DFT results

When Mn3AsO4F3 (R3) is calculated with PBE+U, the largest on-site spin moment is 4.620 Bohr magnetons.
When Ni3PtSi4 (Pm) (+0.5% biaxial strain parallel to (001)) is calculated with GGA-PBE, the atomic volume is 13 Å³ per atom.
When AlYSi2O7 (C2) is calculated with GGA-PBEsol (remark: doubtful), the hole effective mass m_h* harmonically averaged over directions is 2.529 m0.
When a two-dimensional crystal of WNb3S4Se4 (uniaxial strain of +3% in the sheet plane, transverse to the shortest primitive vector) is calculated with GFN1-xTB (tight binding), the DOS near E_F (about ±0.2 eV) is 0.879 states/eV per atom, the E(ε) − E(0) is 4.763 meV atom⁻¹ and the 2D uniaxial stress σ (positive in tension) is 1.501 N/m.